DFT results

* Zn diffusing along the Σ11 (113)[11̄0] STGB of fcc Cu: PBEsol (remark: the same calculation in r2SCAN missed its lab check) energy of substitutional Zn relative to the lowest-energy Zn configuration there 0.00 eV, relative energy of the substitutional Zn–vacancy pair on Cu sites, referenced to the most stable Zn state there 0.99 eV, energy difference between the Zn interstitial or interstitialcy and the most stable state of Zn there 2.10 eV
* Co_i in amorphous TiSi₂O₆, charge state +2, averaged over cells: r²SCAN (remark: not checked against measurements; a learned potential made the glass) migration barrier over 10 Å from the lowest-energy site 1.47 eV
* reaction NiCl2* + SiH3* → NiCl* + SiH3Cl* on Ni/Si-terminated NiSi(010) (axes b < a < c): harmonic transition-state theory on r²SCAN+rVV10//rev-vdW-DF2 (remark: the same calculation in rev-vdW-DF2 missed its lab check on barriers; a pose with a barely broken bond is lower) log10(kf/s⁻¹) at 200 °C, per site at unit coverages 8.5, log10(kf/s⁻¹) at 300 °C, per site at unit coverages 9.0, log10(kf/s⁻¹) at 400 °C, per site at unit coverages 9.5
* o-HfO₂ in Pca2₁, orthorhombic, substitutional C impurity at the O site, on O bonded to 4 Hf at 2.18 Å on average, magnetization 0 μB per cell at charge +2 and 1 μB per cell at charge +1, not the lowest-energy form at charge +2: DD-r²SCAN + one-dimensional multiphonon theory with HSE06 coupling (remark: a lower electronic state was found; such values missed their lab check badly, and real capture can be far faster) direct multiphonon hole capture cross-section at room temperature, charge state +1 5.4e-23 cm²